We ran r²SCAN on Na2BiF6 (space group P42/mnm) and found that its effective mass of electrons in the (001) plane is 7.2 m_0 and its conduction-band effective mass along c is 5.2 m_0.

When the 197Au Mössbauer spectrum of Pd9Au2Bi (space group P4/mmm) is calculated with r²SCAN, the ΔEQ(Au) is 0.09 mm/s, the electric field gradient Vzz at Au is 0.87 ×10²¹ V/m² and the quadrupole asymmetry parameter for gold is 0.00.

When aluminum monoxycarbide (space group R-3m) is calculated with r2SCAN + spin-orbit coupling (remark: The undoped crystal's own electrons and holes change the coefficient by 10 μV/K or more up to 10¹⁸ per cm³ at 900 K, and the second set's often at heavier doping and lower temperature too. Those values hang on the gap, and on giving electrons and holes the same relaxation time. r2SCAN usually makes a gap too narrow. HSE06 gives these bands a gap of 1.76 eV), the intrinsic σ/τ along the a axis at 600 K is 5.5e-05 ×10¹⁸ per Ω m s and the intrinsic c-axis conductivity per unit relaxation time (σc/τ) at T = 600 K is 6.2e-05 ×10¹⁸ per Ω m s.

We ran r²SCAN on BaSc3(BO3)4 (space group R32) and found that its magnetic moment per atom is 0.0 μ_B/atom.

We ran r2SCAN + spin-orbit coupling on CaFeIrP2 (space group I-4m2) and found that its magneto-crystalline anisotropy energy density K_MCA is 1.86 MJ/m³ and its E_MCA is 0.91 meV per magnetic atom.

When hole carriers in magnesium oxide (space group P63/mmc) is calculated with r2SCAN + spin-orbit coupling, the thermoelectric power at 900 K and a carrier density of 1e+18 cm⁻³ is 838 μV K⁻¹, the thermoelectric power at 900 K and a carrier density of 1e+19 cm⁻³ is 640 μV K⁻¹, the thermoelectric power at 900 K and a carrier density of 1e+20 cm⁻³ is 443 μV K⁻¹ and the thermoelectric power at 900 K and a carrier density of 1e+21 cm⁻³ is 251 μV K⁻¹.

We ran r²SCAN on cadmium disulfate (space group P21/c) (at 300 K) and found that its lattice thermal conductivity along the a axis within a single 100 nm grain is 1.1 W/(m K) and its phonon thermal conductivity in the c direction inside one 100 nm grain is 0.86 W/(m K).

We ran r²SCAN on Sr2PbO4-type manganese orthogermanate and found that its TCW is -529 K. As measured, Mn2GeO4 (α, olivine, Pnma) has a Curie-Weiss temperature of -162 K (powder, Curie-Weiss fit above 60 K, magnetic susceptibility).

When CoRh4Zn2Sn (space group P4/mmm) is calculated with r2SCAN + spin-orbit coupling, the mL(Rh) with spins along the c direction is 0.016 Bohr magnetons and the local orbital moment on Rh for spin quantisation along the a axis is 0.011 Bohr magnetons.

When gamma-barium metaphosphate (at 600 K) is calculated with r²SCAN, the median mean free path Λ of thermal energy carriers is 1.5 nm and the median τph (heat carriers) is 1.1 ps.

When K4AuBr2Cl (space group P2/m) is calculated with r2SCAN+rVV10, the electric field gradient Vzz at Au is 1.61 ×10²¹ V/m², the quadrupole asymmetry parameter for gold is 0.25, the absolute value of the nuclear quadrupole coupling constant of gold is 21.3 MHz and the highest nuclear quadrupole resonance frequency of gold is 10.7 MHz.

We ran r²SCAN on the 193Ir Mössbauer spectrum of Zr9Mo4Ir (space group P63/mmc) and found that its ΔEQ(Ir) is 5.54 mm/s, its electric field gradient Vzz at Ir is 35.9 ×10²¹ V/m² and its quadrupole asymmetry parameter for iridium is 0.00.

When the 197Au Mössbauer spectrum of AuRhF5 (space group C2/c) is calculated with r²SCAN, the ΔEQ(Au) is -1.53 mm/s, the electric field gradient Vzz at Au is -13.7 ×10²¹ V/m² and the quadrupole asymmetry parameter for gold is 0.54.

We ran r2SCAN + spin-orbit coupling on MnNiSb2 (space group P-3m1) and found that its magneto-crystalline anisotropy energy density K_MCA is -0.065 MJ/m³ and its E_MCA is -0.031 meV per magnetic atom.

We ran r²SCAN on lithium cyanamide (space group I4/mmm) (at 300 K) and found that its lattice contribution to the thermal conductivity is 23 W/(m K), its κ_lat without phonon-isotope scattering is 23 W/(m K), its lattice thermal conductivity at a grain size of 100 nm is 15 W/(m K), its lattice component of thermal diffusivity is 10 mm²/s and its heat-capacity-weighted anharmonic phonon linewidth as a percentage of frequency is 1.5.

When holes in CaPtGe2 (space group Immm) is calculated with r2SCAN + spin-orbit coupling (remark: The undoped crystal's own electrons and holes change the coefficient by 10 μV/K or more up to 10²¹ per cm³ at 300 K, up to 10²¹ at 600 K and up to 10²¹ at 900 K, and the second set's often at heavier doping and lower temperature too. Those values, of which some even have their sign reversed, hang on the overlap, and on giving electrons and holes the same relaxation time. HSE06 gives these bands no gap), the thermoelectric power at 300 K and a carrier density of 1e+20 cm⁻³ is -8 μV K⁻¹.

When Sb on Ge's site in Li4GeO4 (space group Cmcm) (in the growth that favours it most) is calculated with r2SCAN with HSE06 band edges, the energy of defect formation with the Fermi level at the gap centre is 0.97 eV.

When RbCr2HfO8 (space group C2/m) is calculated with HSE, the calculated electronic band gap is 0.3 eV.

We ran r²SCAN on Co4SnS8 (space group F-43m) and found that its Fröhlich coupling constant α for holes is 0.144, its hole polaron stabilization energy is 4.6 meV and its m_pol (holes) is 3.4 m_0.

When conduction electrons in K2Mg5Sn3 (space group I4/mmm) is calculated with r2SCAN + spin-orbit coupling (remark: The undoped crystal's own electrons and holes change the coefficient by 10 μV/K or more up to 10²⁰ per cm³ at 300 K, up to 10²¹ at 600 K and up to 10²¹ at 900 K, and the second set's often at heavier doping and lower temperature too. Those values hang on the overlap, and on giving electrons and holes the same relaxation time. r2SCAN can close a real gap. HSE06 gives these bands no gap), the thermoelectric power at 300 K and a carrier density of 1e+18 cm⁻³ is 0 μV K⁻¹.

We ran r²SCAN on the 197Au Mössbauer spectrum of Ag4AuAl (space group Cmmm) and found that its ΔEQ(Au) is -1.09 mm/s, its electric field gradient Vzz at Au is -10.2 ×10²¹ V/m² and its quadrupole asymmetry parameter for gold is 0.19.

We ran r²SCAN on SrAsO3 (space group P1) and found that its 1D u_rms(Sr) at 0 K is 0.044 angstrom, its 1D u_rms(As) at 0 K is 0.042 angstrom and its 1D u_rms(O) at 0 K is 0.067 angstrom.

We ran r²SCAN on tetragonal bilayer strontium ruthenate and found that its magnon stiffness is 154 meV Å² and its exchange stiffness is 1.6 pJ/m.

We ran r2SCAN with HSE06 band edges on W on Ta's site in CaBi2Ta2O9 (space group Cmc21) and found that its 0–0 transition energy for hole capture starting from charge state 0 is 3.42 eV, its relaxation energy E_rel (hole capture, initial charge 0) is 0.84 eV, its mean energy of the phonons coupled to hole capture by a centre of charge 0 is 85 meV, its Huang–Rhys factor (lower bound) for hole capture in the 0 charge state is 9.9, its classical hole capture barrier (q = 0) is 1.98 eV and its free-to-bound emission peak (radiative hole capture, initial q = 0) is 2.58 eV.